Simulation summary

| compound | symmetry | case | method | remark | result |
|---|---|---|---|---|---|
| a-In–Ga–Zn–O with cation ratio In:Ga:Zn = 5:1:3 | - | O atom (of a hydroxyl; neighbours In at 2.18 Å (which has 5 O), In at 2.20 Å (6 O), Zn at 2.38 Å (5 O); H at 0.998 Å; 1.0 Å from the defect) at interstitial H (charge +1; as a hydroxyl; nearest metals Zn at 2.4 Å, Ga at 2.4 Å, In at 2.4 Å, In at 2.5 Å and Zn at 2.6 Å) | HSE06 ΔSCF on r2SCAN geometries | a learned potential made the glass; without the cell's charged background, about 0.2 eV higher per unit of positive charge | O 1s core-level binding energy shift relative to the O average in the defect-free film 1.00 eV |
| amorphous In2O3 | - | O atom (neighbours In at 2.09 Å (which has 6 O), In at 2.12 Å (6 O), In at 2.16 Å (6 O), In at 2.26 Å (6 O)), defect-free, quenched sample 6 | HSE06 ΔSCF on r2SCAN geometries | not checked against measurements; a learned potential made the glass | O 1s core-level binding energy shift relative to the O average in the defect-free film -0.10 eV |
| amorphous HfO2 on an amorphous In2O3 substrate | - | O atom (bonded to 1 H at 0.98 Å and 2 In at 2.15 to 2.18 Å; bonded to the added H; 5.6 Å into the amorphous In2O3 from the interface) at Al on In's site with added H (charge +3; 4.1 Å into the amorphous In2O3 from the interface) in a stack | HSE06 ΔSCF | atoms' shifts narrowly missed their lab check; one small model of the interface; includes a wider rearrangement of the stack | O 1s CLS vs. the same atom with the defect absent 2.66 eV |
| HfO2-covered Ge(001) | - | O atom (bonded to 2 Hf at 1.95 to 2.01 Å with an angle of 166°; 3.6 Å from the defect's centre; 2.5 Å into the amorphous HfO2 from the interface) at a Ge dangling bond (backed by two Ge and one O) with added Cl (charge 0; 0.1 Å into the amorphous HfO2 from the interface) in a stack | HSE06 ΔSCF | atoms' shifts narrowly missed their lab check; one small model of the interface | O 1s CLS vs. the same atom with the defect absent -0.42 eV |
| amorphous HfO2 on an amorphous Al2O3 substrate | - | O atom (bonded to 1 H at 1.02 Å and 2 Al at 1.77 to 1.83 Å; bonded to the added H; 4.1 Å into the amorphous Al2O3 from the interface) at interstitial H (charge +1; 4.9 Å into the amorphous Al2O3 from the interface) in a stack | PBEsol ΔSCF on HSE06 geometries | atoms' shifts narrowly missed their lab check; one small model of the interface | O 1s CLS vs. the same atom with the defect absent 1.38 eV; initial-state term of ΔEB(O 1s) relative to the same atom in the defect-free model 1.17 eV; screening part of the defect-induced O 1s core-level shift (same atom, with vs. without the defect) 0.21 eV |
| clean Pt(111) | - | O atom (in C4H10AlO; bonded to C and Al, and to Pt of the surface) of the adsorbed product of the step AlMe2(OiPr) → AlMe(OiPr)* + Me*, coverage 0.94 per nm² | r2SCAN ΔSCF on r2SCAN+rVV10 geometries | not checked against measurements; the program warned about the relaxation's electronic state; the product may have lower forms | core-level O 1s binding-energy shift (relative to O bonded to C and Al in gaseous AlMe2(OiPr), after adding the adsorbate-free surface's work function) -0.50 eV; initial-state part of the O 1s shift (relative to O bonded to C and Al in gaseous AlMe2(OiPr), after adding the adsorbate-free surface's work function) 2.47 eV; final-state (screening) part of the O 1s shift (relative to O bonded to C and Al in gaseous AlMe2(OiPr), after adding the adsorbate-free surface's work function) -2.97 eV |
| amorphous SiO2 sandwiched between W(110) electrodes with 1.8 additional O atoms/nm² | - | O atom (bonded to 2 Si at 1.63 Å and 1 La at 2.71 Å; bonded to the added La; 4.5 Å into the amorphous SiO2 from the electrode's outer plane) at La on Si's site (3.0 Å into the amorphous SiO2 from the electrode's outer plane) in a stack | PBEsol ΔSCF on r2SCAN geometries | atoms' shifts narrowly missed their lab check; one small model of the interface; the stack has a lower, rebuilt form; includes a wider rearrangement of the stack; atoms move off their sites; the shift's zero is unsure by a few tenths of an eV | ΔBE(O 1s) vs. the defect-free a-SiO2 average at 3–5.5 Å from the metal 0.85 eV; O 1s initial-state BE shift relative to the average for atoms between 3 and 5.5 Å from the metal in pristine amorphous SiO2 0.85 eV; core-hole screening contribution to the O 1s binding energy shift, referenced to the average over sites 3–5.5 Å from the metal in defect-free a-SiO2 0.00 eV |
| amorphous SiO2 sandwiched between Mo(110) electrodes with 1.8 additional O atoms/nm² | - | O atom (bonded to 2 Si at 1.64 to 1.66 Å with an angle of 123°; 2.8 Å from the defect's centre; 3.2 Å into the amorphous SiO2 from the electrode's outer plane) at N on O's site (1.5 Å outside the electrode's outer plane) in a stack | r2SCAN ΔSCF | atoms' shifts narrowly missed their lab check; one small model of the interface; the stack has a lower, rebuilt form; the shift's zero is unsure by a few tenths of an eV | ΔBE(O 1s) vs. the defect-free a-SiO2 average at 3–5.5 Å from the metal -0.52 eV |
| a-In–Ga–Zn–O with cation ratio In:Ga:Zn = 5:1:6 | - | O atom (neighbours In at 2.09 Å (which has 6 O), In at 2.12 Å (3 O), In at 2.17 Å (6 O); 3.52 Å from the defect) at an O vacancy with one H 2.7 Å away (charge -1; as H on metal; the missing O was bonded to 2 In and 2 Zn; the metals nearest to the vacant site are In at 1.7 Å, Zn at 1.9 Å, In at 2.0 Å, Zn at 2.7 Å and Ga at 3.6 Å) | HSE06 ΔSCF on r2SCAN geometries | not checked against measurements; a learned potential made the glass; it may ionize in a larger cell; metals trap two of the electrons, and in HSE06 such forms are almost never as stable as charge +1; without the cell's charged background, about 0.2 eV higher per unit of positive charge | O 1s core-level binding energy shift relative to the O average in the defect-free film -1.17 eV |
| amorphous HfO2 on an amorphous SiO2 substrate | - | added O atom (bonded to 1 O at 1.45 Å and 3 Hf at 2.19 to 2.42 Å; 3.4 Å into the amorphous HfO2 from the interface) at interstitial O (charge 0; 3.4 Å into the amorphous HfO2 from the interface) in a stack | HSE06 ΔSCF | atoms' shifts narrowly missed their lab check; one small model of the interface | O 1s CLS vs. mean BE inside defect-free a-HfO2 2.38 eV |
| o-phase Hf0.5Zr0.5O2(100) on an amorphous SiO2 layer | - | O atom (bonded to 1 Si at 1.63 Å, 1 Zr at 2.05 Å and 1 Hf at 2.77 Å; 4.1 Å from the defect's centre; at the interface) at an O vacancy with added 2 H (charge 0; 0.3 Å into the amorphous SiO2 from the interface) in a stack | HSE06 ΔSCF | atoms' shifts narrowly missed their lab check; one small model of the interface; the alloy is an ordered stand-in; atoms move off their sites | O 1s CLS vs. the same atom with the defect absent -0.06 eV |
| Al2O3 on a 4H-SiC(0001) substrate | - | O atom (bonded to 4 Al at 1.87 to 2.20 Å; 4.7 Å from the defect's centre; 4.0 Å into the amorphous Al2O3 from the interface at the C face (000-1) of 4H-SiC) at an O vacancy (charge +2; 1.8 Å into the amorphous Al2O3 from the interface at the C face (000-1) of 4H-SiC) in a stack | PBEsol ΔSCF on HSE06 geometries | atoms' shifts narrowly missed their lab check; one small model of the interface; includes a wider rearrangement of the stack; atoms move off their sites | O 1s CLS vs. mean BE inside defect-free a-Al2O3 1.60 eV; initial-state part of ΔEB(O 1s) w.r.t. the mean EB of interior sites in amorphous Al2O3 with the defect absent 2.05 eV; final-state contribution to the O 1s core-level shift relative to the mean line inside defect-free amorphous Al2O3 -0.45 eV |
| amorphous In-Ga-Zn oxide (In:Ga:Zn = 1:4:1) | - | O atom (of a hydroxyl; neighbours Ga at 1.91 Å (which has 5 O), Ga at 1.95 Å (5 O); H at 0.980 Å; 0.98 Å from the defect) at interstitial H (charge -1; as a hydroxyl; nearest metals Ga at 2.4 Å, Ga at 2.6 Å, Zn at 2.7 Å, Ga at 2.8 Å and In at 3.0 Å) | LAK ΔSCF on r2SCAN geometries | a learned potential made the glass; it may ionize in a larger cell; metals trap two of the electrons, and in HSE06 such forms are almost never as stable as charge +1; without the cell's charged background, about 0.2 eV higher per unit of positive charge | O 1s core-level binding energy shift relative to the O average in the defect-free film 1.83 eV |
| a-In–Ga–Zn–O with cation ratio In:Ga:Zn = 1:3:2 | - | O atom (neighbours Ga at 1.85 Å (which has 4 O), Zn at 1.93 Å (4 O), In at 2.12 Å (4 O); 2.63 Å from the defect) at an O vacancy (charge +2; the missing O was bonded to 2 Ga; nearest metals Ga at 1.6 Å, Ga at 2.7 Å, Zn at 2.8 Å, Ga at 3.1 Å and In at 3.5 Å) | LAK ΔSCF on r2SCAN geometries | not checked against measurements; a learned potential made the glass; includes a lasting rearrangement of the glass; without the cell's charged background, about 0.2 eV higher per unit of positive charge | O 1s core-level binding energy shift relative to the O average in the defect-free film 0.06 eV |
| monoclinic ZrO2 | P21/c | N_O-La_Zr pair, charge 0, on the O site with 4 Zr at 2.15 to 2.27 Å, atom: O with 2 Zr at 1.99 to 2.10 Å and 1 La at 2.29 Å, 2.3 Å from the defect | r2SCAN ΔSCF | such values missed their lab check | O 1s binding energy shift with respect to the corresponding site in the pristine bulk -0.41 eV; O 1s XPS chemical shift vs. the mean of all oxygen sites in the defect-free crystal -0.64 eV; initial-state term of ΔEB(O 1s) (defective minus perfect crystal, same site) -0.41 eV; core-hole screening component of the oxygen 1s XPS chemical shift vs. the same crystallographic site in the defect-free crystal 0.00 eV |
| amorphous InGaO_x (In/Ga = 2/1) | - | O atom (neighbours In at 2.07 Å (which has 5 O), In at 2.07 Å (5 O), In at 2.09 Å (6 O)), defect-free, quenched sample 6 | LAK ΔSCF on r2SCAN geometries | not checked against measurements; a learned potential made the glass | O 1s core-level binding energy shift relative to the O average in the defect-free film -0.45 eV |